First-principles data

Task: estimate the HSE06 (partly with r2SCAN force constants) + T-matrix and Boltzmann transport result for a Cl substitutional on C (ClC) in 4H-silicon carbide (4H polytype, C(h) site, q = +3, no phonon-carrier scattering, defect concentration 1×10²⁰ cm⁻³, directionally averaged) (remark: the same calculation in r2SCAN missed its lab check on dopants that give free carriers; the defect's scattering is probably a little low; from a small supercell, whose images affect the defect strongly).
Answer: lattice thermal conductivity at 300 K (free paths limited by boundaries to 20 nm) 24.5 W/(m K), lattice thermal conductivity at 300 K (free paths limited by boundaries to 100 nm) 51.9 W/(m K) and lattice thermal conductivity at 300 K (free paths limited by boundaries to 1000 nm) 106 W/(m K)